DFT results

Formula, Symmetry, System, Functional, Remark, Result
4H-SiC, "P63mc, #186", "Vac_Si-F_i pair, h configuration on the Si sublattice, M(q = +1) = 0 μ_B, M(q = 0) = 1 μ_B", DD-r2SCAN, "the same atoms are lower as another defect; the spin is unsure; such barriers missed their lab check, and real ones can be far lower", "classical thermal barrier for hole capture from the 1D configuration-coordinate model, starting charge state 0 0.00 eV; Marcus barrier for valence-band hole capture by the 0 charge state 0.00 eV"
monoclinic ZrO2, -, "Ir_Zr, spin magnetic moments of 0 and 1 μB in charge states -1 and -2, respectively", HISS, "a lower electronic state was found; one charge is never the lowest (negative U); the carrier changes its orbital on the way; one vibration describes it poorly; from an extrapolated curve; such barriers missed their lab check, and real ones can be far lower", "classical thermal barrier for electron capture from the 1D configuration-coordinate model, starting charge state -1 0.47 eV; Marcus barrier for electron capture in charge state -1 0.26 eV"
InGaZnO4, "P2/m, #10", "Li_Zn-N_O pair, cation-ordered structure, O site coordinated by 2 Ga + 2 Zn, average distance 1.99 Å, total magnetic moment 1 μB for q = +3 and 2 μB for q = +2, metastable configuration for q = +2", r2SCAN meta-GGA, "one charge is never the lowest (negative U); from an extrapolated curve; such barriers missed their lab check, and real ones can be far lower", "classical thermal barrier for electron capture from the 1D configuration-coordinate model, starting charge state +3 0.11 eV; Marcus barrier for electron capture in charge state +3 0.13 eV; classical thermal barrier for hole capture from the 1D configuration-coordinate model, starting charge state +2 0.00 eV; Marcus barrier for valence-band hole capture by the +2 charge state 0.02 eV"
cubic Sc2O3, Ia-3, "N on O's site, net spin 1 μB at charge +2 and 0 μB at charge +1", DD-r2SCAN, "such barriers missed their lab check, and real ones can be far lower", "classical thermal barrier for electron capture from the 1D configuration-coordinate model, starting charge state +2 2.10 eV; Marcus barrier for electron capture in charge state +2 1.55 eV; classical thermal barrier for hole capture from the 1D configuration-coordinate model, starting charge state +1 0.20 eV; Marcus barrier for valence-band hole capture by the +1 charge state 0.20 eV"
zinc-blende GaAs, "F-43m, #216", "O_As-Vac_As pair, spin magnetic moments of 0 and 1 μB in charge states 0 and -1, respectively", HSE06 hybrid DFT, "one charge is never the lowest (negative U); the same atoms are lower as another defect; such barriers missed their lab check, and real ones can be far lower", "classical thermal barrier for electron capture from the 1D configuration-coordinate model, starting charge state 0 0.03 eV; Marcus barrier for electron capture in charge state 0 0.03 eV; Marcus barrier for valence-band hole capture by the -1 charge state 0.51 eV"
wurtzite ZnO, "P63mc, #186", "Vac_O-Vac_O pair, spin magnetic moments of 1 and 0 μB in charge states +1 and 0, respectively", HSE06 hybrid DFT, "one charge is never the lowest (negative U); the pair isn't bound at some charges; the carrier moves to other atoms on the way, and a lower barrier may exist; such barriers missed their lab check, and real ones can be far lower", "classical thermal barrier for hole capture from the 1D configuration-coordinate model, starting charge state 0 0.28 eV; Marcus barrier for valence-band hole capture by the 0 charge state 0.09 eV"
α-Al2O3, R-3c, "Ag on Al's site, net spin 1 μB at charge +1 and 2 μB at charge 0", HSE06 hybrid DFT, "from an extrapolated curve; such barriers missed their lab check, and real ones can be far lower", "classical thermal barrier for hole capture from the 1D configuration-coordinate model, starting charge state 0 0.05 eV"
rutile (TiO2), -, "substitutional vanadium on the Ti site, spin magnetic moments of 1 and 2 μB in charge states 0 and -1, respectively", HISS, "depends on the cell's size; the host also self-traps holes; such barriers missed their lab check, and real ones can be far lower", "classical thermal barrier for hole capture from the 1D configuration-coordinate model, starting charge state -1 0.60 eV; Marcus barrier for valence-band hole capture by the -1 charge state 0.21 eV"
β-Ga2O3, C2/m, "C on O's site next to a vacancy of O, on the O site with 3 Ga neighbours at a mean 1.91 Å and the O site with 4 Ga neighbours at a mean 2.01 Å, net spin 0 μB at charge +2 and 1 μB at charge +1, in a metastable form at charge +2", HISS, "one charge is never the lowest (negative U); such barriers missed their lab check, and real ones can be far lower", "classical thermal barrier for electron capture from the 1D configuration-coordinate model, starting charge state +2 0.96 eV; Marcus barrier for electron capture in charge state +2 0.93 eV"
w-AlN, -, "B_Al-Vac_N pair, spin magnetic moments of 1 and 0 μB in charge states +2 and +1, respectively", HSE06 hybrid DFT, "such barriers missed their lab check, and real ones can be far lower", "classical thermal barrier for electron capture from the 1D configuration-coordinate model, starting charge state +2 2.29 eV; Marcus barrier for electron capture in charge state +2 1.95 eV; classical thermal barrier for hole capture from the 1D configuration-coordinate model, starting charge state +1 0.03 eV; Marcus barrier for valence-band hole capture by the +1 charge state 0.02 eV"
zinc-blende AlAs, "F-43m, #216", "O_As, spin magnetic moments of 1 and 0 μB in charge states 0 and -1, respectively", r2SCAN meta-GGA, "one vibration describes it poorly; from an extrapolated curve; such barriers missed their lab check, and real ones can be far lower", "classical thermal barrier for hole capture from the 1D configuration-coordinate model, starting charge state -1 0.14 eV"
alpha-quartz SiO2, "P3221, #154", "P_Si-Vac_Si pair, spin magnetic moments of 0 and 1 μB in charge states -1 and -2, respectively", HSE06 hybrid DFT, "a lower electronic state was found; one charge is never the lowest (negative U); one vibration describes it poorly; such barriers missed their lab check, and real ones can be far lower", "classical thermal barrier for electron capture from the 1D configuration-coordinate model, starting charge state -1 0.19 eV"
monoclinic HfO2, P21/c, "N on O's site next to Ta on Hf's site, on the O site with 4 Hf neighbours at a mean 2.20 Å, net spin 1 μB at charge +1 and 0 μB at charge 0, in a metastable form at charge +1", HISS, "one charge is never the lowest (negative U); such barriers missed their lab check, and real ones can be far lower", "classical thermal barrier for electron capture from the 1D configuration-coordinate model, starting charge state +1 2.01 eV; Marcus barrier for electron capture in charge state +1 2.09 eV"
beta-Si3N4, -, "C_Si-Vac_N pair, N site surrounded by 3 Si atoms averaging 1.73 Å away, m_tot(q = 0) = 1 μB, m_tot(q = -1) = 0 μB, q = -1 not in its ground-state configuration", HSE06 hybrid DFT, "from an extrapolated curve; such barriers missed their lab check, and real ones can be far lower", "classical thermal barrier for hole capture from the 1D configuration-coordinate model, starting charge state -1 1.28 eV"
tetragonal rutile SnO2, -, "Vac_Sn, N↑ − N↓ equivalent to 1 μB at q = -1 and 2 μB at q = -2, higher-lying local minimum at q = -1", r2SCAN meta-GGA, "may be a broken-symmetry spin state; one charge is never the lowest (negative U); such barriers missed their lab check, and real ones can be far lower", "classical thermal barrier for electron capture from the 1D configuration-coordinate model, starting charge state -1 0.10 eV; Marcus barrier for electron capture in charge state -1 0.11 eV; Marcus barrier for valence-band hole capture by the -2 charge state 0.09 eV"
HfZrO4, "Pc, #7", "Ag_Hf, spin magnetic moments of 0 and 1 μB in charge states -1 and -2, respectively", HSE06 hybrid DFT, "such barriers missed their lab check, and real ones can be far lower", "classical thermal barrier for electron capture from the 1D configuration-coordinate model, starting charge state -1 1.45 eV; Marcus barrier for electron capture in charge state -1 1.79 eV"
Cu2O, "Pn-3m, #224", "Cl_O, N↑ − N↓ equivalent to 1 μB at q = 0 and 0 μB at q = -1, higher-lying local minimum at q = 0", DD-r2SCAN, "it has rearranged away from the named sites; one charge is never the lowest (negative U); from an extrapolated curve; such barriers missed their lab check, and real ones can be far lower", "classical thermal barrier for hole capture from the 1D configuration-coordinate model, starting charge state -1 1.05 eV"
periclase (MgO), -, "Tc_Mg, spin magnetic moments of 1 and 0 μB in charge states 0 and -1, respectively", HSE06 hybrid DFT, "the carrier changes its orbital on the way; such barriers missed their lab check, and real ones can be far lower", "classical thermal barrier for electron capture from the 1D configuration-coordinate model, starting charge state 0 0.00 eV; Marcus barrier for electron capture in charge state 0 0.00 eV"
hexagonal La2O3, "P-3m1, #164", "Sn_La, N↑ − N↓ equivalent to 0 μB at q = +1 and 1 μB at q = 0, higher-lying local minimum at q = +1", HISS, "one charge is never the lowest (negative U); such barriers missed their lab check, and real ones can be far lower", "classical thermal barrier for electron capture from the 1D configuration-coordinate model, starting charge state +1 0.11 eV; Marcus barrier for electron capture in charge state +1 0.13 eV"
c-In2O3, -, "As_O, spin magnetic moments of 1 and 0 μB in charge states +2 and +1, respectively", DD-r2SCAN, "it has rearranged away from the named sites; one charge is never the lowest (negative U); the host also self-traps holes; from an extrapolated curve; such barriers missed their lab check, and real ones can be far lower", "classical thermal barrier for hole capture from the 1D configuration-coordinate model, starting charge state +1 0.55 eV"
rhombohedral LaAlO3, "R-3c, #167", "Vac_Al, spin magnetic moments of 3 and 2 μB in charge states +2 and +1, respectively", HSE06 hybrid DFT, "the same atoms are lower as another defect; the spin is unsure; the carrier changes its orbital on the way; from an extrapolated curve; such barriers missed their lab check, and real ones can be far lower", "classical thermal barrier for electron capture from the 1D configuration-coordinate model, starting charge state +2 2.06 eV; classical thermal barrier for hole capture from the 1D configuration-coordinate model, starting charge state +1 0.06 eV; Marcus barrier for valence-band hole capture by the +1 charge state 0.08 eV"
wurtzite GaN, "P63mc, #186", "B_Ga-Li_Ga pair, N↑ − N↓ equivalent to 1 μB at q = +1 and 0 μB at q = 0, higher-lying local minimum at q = 0", HSE06 hybrid DFT, "the same atoms are lower as another defect; from an extrapolated curve; such barriers missed their lab check, and real ones can be far lower", "classical thermal barrier for hole capture from the 1D configuration-coordinate model, starting charge state 0 0.03 eV"
Si-I, -, "Te_Si-Te_Si pair, spin magnetic moments of 1 and 0 μB in charge states +1 and 0, respectively", HISS, "depends on the cell's size; such barriers missed their lab check, and real ones can be far lower", "classical thermal barrier for electron capture from the 1D configuration-coordinate model, starting charge state +1 0.14 eV; Marcus barrier for electron capture in charge state +1 0.08 eV"
cubic diamond (C), -, "Pt_C, spin magnetic moments of 3 and 2 μB in charge states -1 and -2, respectively", HSE06 hybrid DFT, "such barriers missed their lab check, and real ones can be far lower", "classical thermal barrier for electron capture from the 1D configuration-coordinate model, starting charge state -1 0.03 eV; Marcus barrier for electron capture in charge state -1 0.03 eV"